{"compound": "In-Ga-Zn oxide (amorphous, 1:4:1 metal atomic ratio)", "system": "Ga atom (with a share of the trapped electrons; neighbours O at 1.85, 1.87 and 1.96 Å; nearest metal Ga at 2.42 Å; 1.59 Å from the defect) at an O vacancy holding one H (charge -1; as H on metal; the missing O was bonded to 3 Ga; nearest metals Ga at 1.6 Å, Ga at 1.7 Å, Ga at 2.1 Å, Ga at 3.4 Å and Ga at 3.5 Å)", "method": "LAK on r2SCAN geometries", "remark": "such values missed their lab check; a learned potential made the glass; metals trap two of the electrons, and in HSE06 such forms are almost never as stable as charge +1; the sign means little, as η is near 1", "⁷¹Ga quadrupole coupling C_Q (eQV_zz/h) [MHz]": 13.8, "electric field gradient asymmetry parameter": 0.92}
{"compound": "baddeleyite (ZrO2)", "system": "iridium-for-zirconium substitution (IrZr), charge 0, spin 1/2, about C1 symmetry, nucleus: Zr with 7 O at 2.06 to 2.32 Å, 3.36 Å from the atom with the most spin", "method": "DD-PBE0 on HSE06 geometries", "spin density integrated over the atom's Voronoi cell [electrons]": 0.001}
{"compound": "Fe at the Σ19 (116)[1-10] symmetric tilt grain boundary in bcc Mo", "system": "most stable interstitial site, one solute atom per 0.61 nm²", "method": "r2SCAN meta-GGA", "remark": "this method missed its lab check", "solute binding energy relative to a substitutional site in bulk Mo, negative if bound [eV]": -0.33}
{"compound": "low-cristobalite SiO2(101) carrying 4.9 single (Q³) SiOH groups per 100 Å²", "system": "reaction In-O-H* + TiCl4 → In-O-TiCl3* + HCl (next cycle's ligand exchange; following O-H* + InMe3 → O-InMe2* + CH4 and then O-InMe2* + H2O → O-InMe(OH)* + CH4 and then O-InMe(OH)* + H2O → O-In(OH)2* + CH4; the grafted In is bonded to one O and one OH of the surface), cell area 1.63 nm²", "method": "r2SCAN+rVV10", "remark": "other bonds change too; the starting surface has a lower form", "d(Ti–O) of the new bond in the product [Å]": 1.71}
{"compound": "Ta/Cu(111) (single adatom, 3% biaxial tensile strain)", "method": "r2SCAN+rVV10", "shortest distance to an Cu atom at the most stable adsorption site [Å]": 2.39, "height above the topmost atom of the clean surface at the most stable adsorption site [Å]": 1.73, "atoms-in-molecules (AIM) charge at the lowest-energy site [e]": 0.65, "magnitude of the adatom's Hirshfeld magnetic moment (spin only) at the lowest-energy site [Bohr magnetons]": 1.93}
{"compound": "AlSb", "system": "zirconium-for-aluminum substitution (ZrAl), +1 charge state, 1 × 10²⁰ defects per cm³, excluding phonon scattering by free carriers", "method": "r2SCAN + T-matrix and Boltzmann transport", "remark": "this method missed its lab check on dopants that give free carriers; the defect's scattering is probably a little low", "κ_L (300 K, boundary MFP 20 nm) [W/(m K)]": 4.27, "κ_L (300 K, boundary MFP 100 nm) [W/(m K)]": 8.52, "κ_L (300 K, boundary MFP 1000 nm) [W/(m K)]": 14.6}
{"compound": "gaseous Hf(CH2SiH2CH2SiH2OCH3)(MeCp)2(CH3)", "method": "ωB97X-D3(BJ)", "permanent electric dipole moment (μ) [D]": 1.66}
{"compound": "magnesium and germanium co-doped zinc blende GaN, 12.5 at.% Mg and 12.5 at.% Ge on the cation sublattice", "system": "zero pressure, one Ga36Mg6Ge6N48 SQS", "method": "r2SCAN+rVV10", "N effective coordination number": 3.9, "average bond length of N [Å]": 1.943}
{"compound": "reaction Ru(chd)(CO)3* → Ru(cyclo[CH2CHCHCHCHCH])(CO)3* + H* on Al-terminated RuAl(100) precovered with 14.9 Al per nm²", "system": "1.61 nm² cell, chd: 1,3-cyclohexadiene", "method": "harmonic transition-state theory on r2SCAN+rVV10//rev-vdW-DF2", "remark": "the same calculation in rev-vdW-DF2 missed its lab check on clean surfaces' barriers; the surface itself rearranges; the layer is metastable; may be too fast, as any rise to the separated fragments isn't counted", "log10(k_f/s⁻¹) at 200 °C": -3.4, "log10(k_f/s⁻¹) at 300 °C": -0.4, "log10(k_f/s⁻¹) at 400 °C": 1.7}
{"compound": "gas-phase dissociative electron attachment e⁻ + VPhCl3 → VCl3 + Ph⁻", "method": "PBE0-D3(BJ)//ωB97X-D3(BJ)", "remark": "not checked against measurements", "thermochemical threshold E_th(0 K) [eV]": 1.25}
{"compound": "SiH3Cl adsorbed on Si-terminated tetragonal MoSi2(112) precovered with 2.4 (CH3)3CN per nm²", "system": "supercell area of 1.65 nm²", "method": "rev-vdW-DF2", "remark": "this method missed its lab check on clean surfaces", "adsorption energy, with more negative values meaning stronger binding [eV]": -0.34}
{"compound": "entrance-channel complex of the gas-phase Ni(PF3)3 + CH3CH2I → Ni(C2H5)I(PF3)3 oxidative addition", "system": "total electron spin 0", "method": "ωB97M-V//ωB97X-D3(BJ) (ωB97X-V for some structures)", "remark": "not checked against measurements", "ΔH_298 with respect to the isolated reactants [kJ mol⁻¹]": -82.8}
{"compound": "In-Ga-Zn oxide (amorphous, 2:3:1 metal atomic ratio)", "system": "O atom (bonded to 2 In and 1 Ga; to 2 In, 1 Ga and 1 Zn without the defect; 3.06 Å from the defect) at an O vacancy (charge +2; the missing O was bonded to 1 In and 2 Ga; nearest metals Ga at 2.2 Å, In at 2.2 Å, Ga at 2.8 Å, Zn at 3.0 Å and In at 3.1 Å)", "method": "LAK on r2SCAN geometries", "remark": "such values missed their lab check; a learned potential made the glass", "¹⁷O NMR quadrupolar coupling parameter C_Q [MHz]": 3.81}
{"compound": "ferroelectric orthorhombic HfO2", "system": "nitrogen-for-oxygen substitution paired with a nitrogen-for-oxygen substitution (NO–NO), charge -1, spin 1/2, on the O site with 3 Hf at a mean 2.10 Å and the O site with 4 Hf at a mean 2.18 Å, about C1 symmetry, nucleus: Hf with 6 O at 2.02 to 2.24 Å and 1 N at 2.17 Å, 2.17 Å from the atom with the most spin", "method": "HSE06 hybrid DFT", "remark": "this charge is never the stable one; the electron may be partly the host's own", "spin density integrated over the atom's Voronoi cell [electrons]": -0.002, "N_s↑ − N_s↓ in the atom's PAW sphere [electrons]": -0.001, "d-projected spin magnetization within the atom's PAW sphere [electrons]": -0.005}
{"compound": "the reaction Rh(C2H4)2(acac)* → Rh(C2H4)2* + acac* on Rh(211) precovered with 7.3 CO per nm²", "system": "1.78 nm² cell, acac: acetylacetonate", "method": "optB88-vdW//rev-vdW-DF2", "remark": "the same calculation in rev-vdW-DF2 missed its lab check on clean surfaces' barriers; the barrier may be far too high, as the path may not begin at the reactant's lowest pose; a lower path may have been missed", "activation barrier relative to the adsorbed reactant [eV]": 0.88, "transition-state energy referenced to the vapor-phase reactant [eV]": -0.95}
{"compound": "O_i in the interfacial region of HfO2 on Si(001)", "system": "0.6 Å into the Si from interface 2, the lower (001) face of Si against HfO2, bonded to 2 Si at charge 0, bonded to 1 Hf + 1 Si at charge -2", "method": "HISS", "remark": "one site in one model; includes a wider rearrangement of the stack; its rebonding leaves an atom further out short of a bond; the defect moves or rebonds away from this site; its depth differs with its charge; the same calculation in HSE06 missed its lab check", "effective correlation energy U (negative for negative-U behavior), charge state -1 [eV]": -0.46}
{"compound": "P21/c Hf0.5Zr0.5O2 with 3.12% of the cations replaced by Be, charge-balanced by O vacancies at 1.56% site concentration", "system": "Zr16Hf15BeO63 SQS supercell, one configuration, matched to the polar phase's (111) plane at -2% biaxial strain, own lowest-energy orientation", "method": "DFT-LDA", "remark": "not checked against measurements; the monoclinic phase is strongly distorted", "ΔE relative to the polar Pca2_1 film [meV per formula unit]": 8.7}
{"compound": "diamond(111), with one H on each top C atom, after adsorbing 9.1 O per nm²", "system": "0.88 nm² supercell", "method": "r2SCAN+rVV10", "⟨q_Bader⟩ before modification, surface C sites taking up 1 added O [e]": 0.02, "mean net atomic charge (Bader) after modification, surface C with 1 added O neighbors [e]": 0.47, "mean d(C–C) of intact back bonds, pre-modification, surface C receiving 1 added O [Å]": 1.532, "mean d(C–C) of intact back bonds, post-modification, surface C with 1 added O [Å]": 1.539}
{"compound": "4H-SiC", "system": "magnesium-for-silicon substitution paired with a titanium-for-silicon substitution (MgSi–TiSi), 4H polytype, charge -1, spin 1/2, on the quasi-cubic site of Si and the quasi-cubic site of Si, about C1 symmetry, nucleus: Si with 4 C at 1.85 to 1.89 Å, 1.85 Å from the atom with the most spin, mean of 2 alike", "method": "HSE06 hybrid DFT", "remark": "the isotropic part lacks core polarization", "²⁹Si principal hyperfine coupling constant (smallest in magnitude) [MHz]": 27.6, "²⁹Si A-tensor principal component of second-largest magnitude [MHz]": 28.1, "largest-magnitude principal component of A(²⁹Si) [MHz]": 29.4}
{"compound": "IrO2", "space_group": "#136", "system": "zinc diffusion via vacancies, substitutional on the Ir site, paired with V_Ir", "method": "RPBE on r2SCAN geometries", "remark": "not checked against measurements; a structure wasn't relaxed in its final electronic state; activation energies built on it missed their lab check", "energy barrier for migration parallel to [1-10] [eV]": 3.69, "upper estimate of the hopping barrier for two-dimensional migration within the (110) plane [eV]": 4.26, "upper limit on the migration energy for diffusion in all three dimensions [eV]": 4.43, "highest transition-state energy among the impurity hops, referenced to the ground-state impurity–vacancy complex [eV]": 1.89}
{"compound": "Al vacancy near the interface of pseudomorphic Al0.25Ga0.75N on GaN(0001)", "system": "4.2 Å into Al0.25Ga0.75N from interface 1, Ga-face (0001) GaN against Al0.25Ga0.75N, site bonded to 4 N", "method": "r2SCAN meta-GGA", "remark": "one site in one model; the defect moves or rebonds away from this site; a broken-symmetry spin state; the same calculation in HSE06 missed its lab check", "effective correlation energy U (negative for negative-U behavior), charge state +2 [eV]": -0.29, "effective correlation energy U (negative for negative-U behavior), charge state +1 [eV]": 0.00}
{"compound": "gas-phase conversion of Nb(CH3)3Cl2 to Nb(CH3O)(CH3)3Cl via protonolysis by CH3OH with release of HCl", "method": "ωB97M-V//ωB97X-D3(BJ)", "remark": "this method missed its lab check on activation energies", "enthalpy barrier at 298 K with respect to the free reactants on the singlet potential energy surface [kJ mol⁻¹]": 16.5}
{"compound": "alpha-Al2O3", "system": "iridium-for-aluminum substitution (IrAl), charge +2, spin 1, about C1 symmetry, nucleus: O with 3 Al at 1.88 to 2.04 Å and 1 Ir at 1.95 Å, 1.95 Å from the atom with the most spin", "method": "DD-PBE0 on HSE06 geometries", "¹⁷O isotropic hyperfine coupling constant [MHz]": -4.37, "anisotropic ¹⁷O hyperfine coupling constant b (A∥ = a + 2b) [MHz]": -7.20, "spin density integrated over the atom's Voronoi cell [electrons]": 0.075}
{"compound": "rutile SnO2", "space_group": "P42/mnm", "system": "Au on Sn's site, charge -1, spin 1, about D2h symmetry, nucleus: Sn with 6 O at 2.02 to 2.08 Å, 3.73 Å from the atom with the most spin, mean of 4 alike", "method": "HSE06 hybrid DFT", "remark": "the ground state is unsure; the isotropic part lacks core polarization", "Fermi contact term of the ¹¹⁹Sn hyperfine interaction [MHz]": -46.7, "axial component b of the tin-119 hyperfine tensor (A∥ = A_iso + 2b) [MHz]": -3.32}
{"compound": "clean h-La2O3(0001) surface", "system": "ordered monolayer of the alcohol C4H10O (R-OH → RO* + H*, R = butyl, H* on a surface anion), 4.99 molecules/nm², 2 per cell", "method": "r2SCAN+rVV10 on rev-vdW-DF2 geometries", "remark": "this kind of calculation missed its lab check; such changes were mostly too negative; includes a rearrangement of the surface", "WF shift vs. uncoated substrate (flat-band vacuum-level step) [eV]": -0.79}
{"compound": "gas-phase ion-pair formation e⁻ + CoCp(py) → CoCp⁻ + pyridine⁺ + e⁻", "system": "py: pyridine", "method": "PBE0-D3(BJ)//ωB97X-D3(BJ)", "remark": "not checked against measurements; a structure keeps a stray imaginary mode", "thermochemical threshold E_th(0 K) [eV]": 9.64}
{"compound": "cubic Sc2O3", "space_group": "Ia-3", "system": "interstitial Ag", "method": "r2SCAN with HSE06 band edges", "remark": "a lower state may be missing; the guest may have taken a host atom's site; such peaks were too low in GaN", "peak photon energy emitted if hole capture by the -1 charge state is radiative [eV]": 2.67}
{"compound": "an O vacancy holding one H in amorphous In-Ga-Sn-Zn oxide (In:Ga:Sn:Zn = 2:1:1:2)", "system": "mean over sites", "method": "r2SCAN + transition-state theory", "remark": "a learned potential made the glass; not checked against measurements; in r2SCAN it would probably ionise first at some sites", "order of magnitude (log10) of the per-second rate of the lowest-barrier hop from H on metal to hydroxyl at 100 °C, charge +1": -2.8, "order of magnitude (log10) of the per-second rate of the lowest-barrier hop from H on metal to hydroxyl at 250 °C, charge +1": 1.7, "order of magnitude (log10) of the per-second rate of the lowest-barrier hop from H on metal to hydroxyl at 400 °C, charge +1": 4.3}
{"compound": "dissociation of adsorbed CH3CH2I into CH2CH2I* and H* on Ru(0001) bearing 1.3 1,5-cyclooctadiene per nm²", "system": "1.59 nm² cell, cod: 1,5-cyclooctadiene", "method": "rev-vdW-DF2", "remark": "this method missed its lab check on clean surfaces' barriers; the saddle is mainly another motion than the bond's breaking; a reactant or product has no intact minimum; the clean surface's cell may differ in width; the clean surface's value is doubtful; further bonds break past the saddle", "ΔΔE_TS (covered − clean, each vs. gas phase) [eV]": 0.20}
{"compound": "Ga-Zn-O in the amorphous phase (Ga:Zn at. ratio 5:1)", "system": "O atom (bonded to 3 Ga; 3.92 Å from the defect) at an O vacancy (charge +2; the missing O was bonded to 3 Ga; nearest metals Ga at 1.6 Å, Ga at 2.2 Å, Ga at 2.6 Å, Ga at 3.3 Å and Ga at 3.4 Å)", "method": "HSE06 on r2SCAN geometries", "remark": "such values missed their lab check; a learned potential made the glass; includes a lasting rearrangement of the glass", "¹⁷O NMR quadrupolar coupling parameter C_Q [MHz]": 4.84}
{"compound": "Ni(CO)4* ⟶ Ni(CO)3* + CO* on Ni/Si-terminated NiSi(111) with an I areal density of 4.3 atoms per nm²", "system": "supercell area of 1.16 nm²", "method": "RPBE//rev-vdW-DF2", "transition-state energy referenced to the vapor-phase reactant [eV]": 2.24}
{"compound": "3C-SiC (F-43m) with Mg on 6.25% of the C sites (3.0×10²¹ cm⁻³)", "system": "periodic array of neutral dopants, at the undoped r2SCAN lattice, site symmetry 3m, no spin-orbit coupling", "method": "LAK on r2SCAN geometries", "remark": "not checked against measurements; another form is close in energy, and other methods may prefer it; one dopant per cell can't show mixed charge states", "number of delocalized host-band carriers per dopant atom": 0.00}